DFT (PBEsol) predicts that randomly distributed substitutional F on Rh sites in rhodium [Fm-3m] (5.8 per 100 lattice sites) (remark: many defects may have changed form on relaxing) has a mass per unit volume of 12.1 g/cm^3 and a ΔV/V0 vs. the defect-free crystal with equal site count (uncertainty ≥ 0.5 percentage points) of -0.3 %.
r2SCAN+rVV10 predicts that monoclinic (P21/c) Hf0.5Zr0.5O2 with Sc on 9.38% of the cation sites and V on 9.38% of the cation sites (stress-free, one quasi-random Hf13Zr13Sc3V3O64 cell) has a mass per unit volume of 7.286 g/cm^3 and an effective polar optical phonon frequency of 325 cm^-1.
DFT (r2SCAN) gives amorphous Ni55W45 (remark: not checked against measurements; a learned potential made the glass) a density of 14.75 g/cm³ and a rough bulk modulus of 280 GPa.
DFT (PBEsol) predicts that disorder due to antisite defects in Ru2Al3 [I4/mmm] (long-range order parameter 0.50, where 1 is ordered and 0 random, begun with parallel moments) (remark: a cell changed shape, which a film might not allow; relaxed without spin) has a mass per unit volume of 6.73 g/cm^3 and a ΔV/V0 vs. the defect-free crystal with equal site count (uncertainty ≥ 0.5 percentage points) of 3.6 %.
r2SCAN+rVV10 gives (Ca, Nb)-codoped t-ZrO2 (P42/nmc) with dopants on 6.25% and 12.5% of cation sites, respectively (stress-free, one quasi-random Zr26Nb4Ca2O64 cell) a mass per unit volume of 5.893 g/cm^3.